Simulation summary

4H-CSi, v_Si-mediated Bi_Si diffusion, path: the lowest for long-range travel within one plane, charge -2 by DFT (PBEsol) (remark: a rival form or path lies close; not checked against measurements) → migration volume (positive if pressure raises the barrier) 8.4 Å³
tin-doped HfO₂ in the polar Pca2_1 phase, Sn on 12.5% of cation sites, stress-free, one quasi-random Hf28Sn4O64 cell, uniform polarization reversal with the polar and spacer layers swapping roles by HSE06 on r2SCAN+rVV10 geometries (remark: not checked against measurements; may be too low, as this method's own top may lie elsewhere) → switching barrier 7.8 meV per formula unit
InGaZnO₄ (amorphous, quench rate = 270 K/ps), Ga atom (bonded to 4 O; 3.65 Å from the defect) at interstitial H (charge +1; as a hydroxyl; nearest metals Ga at 2.4 Å, Zn at 2.5 Å, Zn at 2.6 Å, In at 2.9 Å and Zn at 2.9 Å) by DFT (r2SCAN) (remark: not checked against measurements; a learned potential made the glass; includes a lasting rearrangement of the glass; without the cell's charged background, about 0.2 eV higher per unit of positive charge; with the core hole its sign may differ) → initial-state Ga 1s binding-energy shift (relative to its element's mean in the defect-free film) 0.14 eV, initial-state Ga 1s binding-energy shift (relative to the same atom without the defect) 0.03 eV
H-transfer step from adsorbed SiHCl to the Mo(110) surface, SiHCl* → SiCl* + H* by r2SCAN+rVV10//rev-vdW-DF2 (remark: not checked against measurements) → reaction energy (each species adsorbed separately) -0.51 eV
bixbyite In2O3 in Ia-3, Ti on In's site next to interstitial O, charge 0, spin 1/2, on the In site with 6 O at a mean 2.19 Å, about C1 symmetry, nucleus: O with 1 Ti at 1.95 Å, 1 O at 2.04 Å and 2 In at 2.12 to 2.23 Å, 2.04 Å from the atom with the most spin by hybrid DFT (HSE06) (remark: this charge is never the stable one) → isotropic ¹⁷O hyperfine coupling a -75.5 MHz, axial ¹⁷O hyperfine coupling b (A∥ = a + 2b) -74.4 MHz, quadrupole coupling eQVzz/h of ¹⁷O -4.39 MHz, field-gradient asymmetry η 0.43, net spin on the atom (in its Voronoi cell) 0.456 electrons, net s spin on the atom (in its PAW sphere) 0.012 electrons
N₂ on a fluorinated β-Ga₂O₃(010) slab with 2.9 terminal and 8.7 bridging F per square nanometre, coverage 0.73 per nm², intact by RPBE-D3//r2SCAN+rVV10 (remark: not checked against measurements; the surface is metastable, as it has a lower form) → adsorption energy (negative if bound) -0.18 eV
gaseous NbCl by PBE0-D3(BJ) → energy of the broken-symmetry triplet relative to the quintet 66.3 kJ/mol
cubic diamond (C), substitutional Y (Y_C), in its lowest form at each charge by hybrid DFT (HSE06) → transition level above valence band (0/-1) 2.38 eV, pressure coefficient of the transition level's height above the valence band (0/-1) 3 meV/GPa, pressure coefficient of the transition level's depth below the conduction band (0/-1) 3 meV/GPa
(101) surface of α-cristobalite SiO₂ with a single-silanol density of 4.9 nm⁻², surface O atom (bonded to Si, and to Hf of the adsorbate; 0.3 Å below the adsorbate-free surface's top heavy atom) beside the adsorbed product of the step O-Hf(C5H5)(NMe2)2* + H2O2 → O-Hf(C5H5)(NMe2)(OOH)* + HNMe2 (earlier: HfCp(NMe2)3 binds at O-H and loses NMe2 as HNMe2), coverage 0.61 per nm² by r2SCAN+rVV10 (remark: the product may have lower forms) → bond length O-Si 1.59 Å, bond length O-Hf (to the adsorbate) 1.99 Å
the gas-phase reaction InEt3 → InHEt2 + C2H4 by PBE0-D3(BJ) (remark: not checked against measurements) → reaction enthalpy at 298 K 110.3 kJ/mol, reaction entropy at 298 K and 1 bar 152 J/(mol K)
a free-standing (01-12) film of 8 cation layers cut from α (corundum, R-3c) Al2O3, indexed on a 4.8 × 4.8 × 13.0 Å cell, with 1 NH3 taken up on each face per 24 Å² cell by LDA on r2SCAN+rVV10 geometries (remark: not checked against measurements) → surface energy (mean of both faces, relative to the crystal and free NH3 at 0 K) 0.84 J/m2, energy relative to the bulk α (corundum, R-3c) phase and free NH3 at 0 K 158.9 meV per cation, energy change from the bare film (per NH3 taken up, negative if favorable) -1.815 eV
orthorhombic Hf₀.₅Zr₀.₅O₂(100)/amorphous SiO₂ stack, O atom (bonded to 1 Si at 1.69 Å, 1 Zr at 2.17 Å and 1 Hf at 2.24 Å; 3.7 Å from the defect's centre; 1.2 Å into the orthorhombic Hf0.5Zr0.5O2 from the interface) at an O vacancy (charge +2; 2.1 Å into the amorphous SiO2 from the interface) in a stack by r2SCAN ΔSCF on HSE06 geometries (remark: atoms' shifts narrowly missed their lab check; one small model of the interface; the alloy is an ordered stand-in; includes a wider rearrangement of the stack) → core-level O 1s binding-energy shift (relative to the same atom without the defect) 0.94 eV
C₂H₂ adsorbed on the Rh (211) facet by rev-vdW-DF2 (remark: this method missed its lab check on binding energies) → harmonic free energy of adsorption at 10 Pa (200 °C) -1.90 eV, harmonic free energy of adsorption at 10 Pa (300 °C) -1.64 eV, harmonic free energy of adsorption at 10 Pa (400 °C) -1.38 eV
SiH3(NMe2) adsorbed on Si(100)-(2×1), with one NH2 and one H on each dimer, and every NH2 on the same side of the row, coverage 0.85 per nm², intact by r2SCAN+rVV10 (remark: not checked against measurements) → adsorption energy (negative if bound) -0.39 eV
removal of NH₃ from gaseous TaF₅(NH₃) to leave TaF₅ by ωB97M-V//ωB97X-D3(BJ) (remark: not checked against measurements) → bond dissociation energy at 0 K 1.33 eV
an interstitial H2 molecule in amorphous In-Ga-Zn oxide (In:Ga:Zn = 1:3:2), Fermi level at the conduction band minimum, against H2 gas by DD-PBE0 (remark: a learned potential made the glass; not checked against measurements) → standard deviation over sites beside voids of the formation energy (charge 0, where H2 stays whole) 0.09 eV